Computed values

O_3≡Si• defect near the SiO2/Si(001) interface (model 3), 3.6 Å into the amorphous SiO2 from interface 2, total charge 0, reaction: Si-H + NH3 → Si-NH2 + H2 | RPBE (remark: one path at one site in one model; the products have a lower arrangement; not checked against measurements) | reverse energy barrier 1.52 eV
Ge(110), with one F on each top Ge atom, etch step (*Ge)GeF3 + *Ge-F → *Ge + *Ge + GeF4(g) (GeF4 leaving, with a neighbour's F; once the site has reacted with 2 F2), 1.36 nm² cell | HSE06-D3(BJ)//r²SCAN+rVV10 (remark: r2SCAN+rVV10 missed its lab check on barriers; may include the relief of strain in an etched pit; other bonds change too) | reverse activation energy relative to the adsorbed products 0.29 eV
chlorinated monoclinic HfO2(-111), with 9.2 Cl per nm², ligand transfer Cl* + HCOOH → HCOO* + HCl, which hands HCOO to a top Hf atom (originally bonded to 4 O and 3 Cl), 1.31 nm² cell | HSE06-D3(BJ)//r²SCAN+rVV10 (remark: r2SCAN+rVV10 missed its lab check on barriers; a far lower form of the product probably exists; a lower path may exist; includes the strain of a crowded layer) | reverse activation energy from the adsorbed products 0.26 eV